We ran r2SCAN+rVV10 on rescaled r2SCAN geometries on S bound to the Si vacancy in RuSi (Pm-3m, cubic) (S with 8 Ru and 5 Si neighbors) (remark: not checked against measurements; the small cell strains the interstitial, raising its energy) and found that its vacancy trapping energy of interstitial sulfur neglecting zero-point energy (positive when trapping is favorable) is 4.54 eV and its Eb(S–vacancy) for interstitial S (positive = bound, incl. r²SCAN ZPE) is 4.57 eV. When S bound to the N vacancy in TiN (Fm-3m, cubic) (S adjacent to 6 Ti) is calculated with r2SCAN+rVV10 on rescaled r2SCAN geometries (remark: not checked against measurements; the small cell strains the interstitial, raising its energy), the vacancy trapping energy of interstitial sulfur neglecting zero-point energy (positive when trapping is favorable) is 7.17 eV and the Eb(S–vacancy) for interstitial S (positive = bound, incl. r²SCAN ZPE) is 7.17 eV. We ran RPBE on rescaled r2SCAN geometries on S bound to the Al vacancy in CoAl (Pm-3m, cubic) (S with 8 Co and 6 Al neighbors) (remark: not checked against measurements; run without spin, though r2SCAN would give the crystal moments; the small cell strains the interstitial, raising its energy) and found that its vacancy trapping energy of interstitial sulfur neglecting zero-point energy (positive when trapping is favorable) is 4.96 eV and its Eb(S–vacancy) for interstitial S (positive = bound, incl. r²SCAN ZPE) is 5.01 eV. We ran PBEsol on rescaled r2SCAN geometries on S trapped at a vacancy in Mo (Im-3m) (S next to 13 Mo) (remark: not checked against measurements) and found that its vacancy trapping energy of interstitial sulfur neglecting zero-point energy (positive when trapping is favorable) is 5.84 eV and its Eb(S–vacancy) for interstitial S (positive = bound, incl. r²SCAN ZPE) is 5.89 eV.